DFT results

Formula & System & Functional & Remark & Shortest pseudocubic lattice parameter [Å] & Intermediate-length cell edge in the pseudocubic setting [Å] & Long-axis lattice parameter of the pseudocubic cell [Å] \\
\hline
orthorhombic antipolar Hf$_{0.5}$Zr$_{0.5}$O$_2$ (space group No. 61, Pbca) containing gadolinium on 6.25% of its cation sites and charge-balancing oxygen vacancies on 1.56% of its O sites & epitaxially strained to the (001) plane of the polar phase at +1% biaxial strain, in its own lowest-energy orientation, single Hf$_{15}$Zr$_{15}$Gd$_2$O$_{63}$ SQS & r²SCAN & not checked against measurements & 5.014 & 5.121 & 5.337 \\
tetragonal (P42/nmc) HfO2 with Al on 12.5% of the cation sites, Ce on 6.25% of the cation sites and compensating vacancies on 3.12% of the O sites & stress-free, one quasi-random Hf26Al4Ce2O62 cell & PBEsol & not checked against measurements; the tetragonal cell is distorted, and is tetragonal only on average & 5.048 & 5.065 & 5.185 \\
tetragonal (P42/nmc) Hf0.5Zr0.5O2 with Ge on 6.25% of the cation sites & clamped to the polar phase's (001) plane at -3% biaxial strain, in its own lowest orientation, one quasi-random Hf15Zr15Ge2O64 cell & r²SCAN & not checked against measurements; the tetragonal cell is distorted, and is tetragonal only on average & 4.878 & 5.143 & 5.307 \\
titanium-doped HfO$_2$, monoclinic P21/c polymorph, 6.25% cation-site doping & epitaxially strained to the (111) plane of the polar phase at +2% biaxial strain, in its own lowest-energy orientation, single Hf$_{30}$Ti$_2$O$_{64}$ SQS & LDA & not checked against measurements & 4.866 & 5.031 & 5.245 \\
Ge-doped monoclinic Hf$_{0.5}$Zr$_{0.5}$O$_2$ (P21/c) with 6.25% of cation sites doped and uncompensated O vacancies on 3.12% of O sites & cell and ions relaxed to zero stress, single Hf$_{15}$Zr$_{15}$Ge$_2$O$_{62}$ SQS cell & r²SCAN+rVV10 & not checked against measurements & 5.116 & 5.186 & 5.303 \\
t-ZrO$_2$:Ce (P42/nmc, Ce/total cations = 12.5%, dopants grouped on neighboring cation sites) & no external stress, supercell composition Zr$_{28}$Ce$_4$O$_{64}$ & LDA & - & 5.073 & 5.073 & 5.145 \\
polar Pca2₁ Hf$_{0.5}$Zr$_{0.5}$O$_2$ containing Ga on 6.25% of cation sites together with compensating O-site vacancies on 1.56% of O sites & epitaxially strained to the (001) plane of the polar phase at +1% biaxial strain, in its own lowest-energy orientation, single Hf$_{15}$Zr$_{15}$Ga$_2$O$_{63}$ SQS & LDA & not checked against measurements & 4.958 & 5.035 & 5.237 \\
Hf$_{0.5}$Zr$_{0.5}$O$_2$:Gd,Ge (P21/c monoclinic), Gd on 6.25% and Ge on 3.12% of cation sites, compensating vacancies on 1.56% of O sites & cell and ions relaxed to zero stress, single Zr$_{15}$Hf$_{14}$Gd$_2$GeO$_{63}$ SQS cell & LDA & not checked against measurements & 5.102 & 5.171 & 5.247 \\
tetragonal-phase ZrO$_2$ with space group P42/nmc & coherent with the (011) plane of the polar phase at +1% biaxial strain, in its own most stable orientation & PBEsol & not checked against measurements & 5.067 & 5.067 & 5.309 \\
non-polar orthorhombic (Pbcn) Hf0.5Zr0.5O2 with Sc on 6.25% of the cation sites and Ta on 6.25% of the cation sites & stress-free, one quasi-random Hf14Zr14Sc2Ta2O64 cell & r²SCAN+rVV10 & not checked against measurements & 4.926 & 5.199 & 5.695 \\
m-HfO$_2$ (P21/c) with Zr on 25% of cation sites, arranged so the dopants fill neighbouring cation planes in turn, the planes normal to the polar phase's b axis & no external stress, supercell composition Hf$_{24}$Zr$_8$O$_{64}$ & r²SCAN+rVV10 & - & 5.100 & 5.196 & 5.267 \\
HfO$_2$ in the monoclinic P21/c structure, La content 6.25% of cation sites, oxygen-vacancy content 1.56% compensating and 3.12% uncompensated, per oxygen site & cell and ions relaxed to zero stress, single Hf$_{30}$La$_2$O$_{61}$ SQS cell & r²SCAN+rVV10 & not checked against measurements & 5.094 & 5.213 & 5.255 \\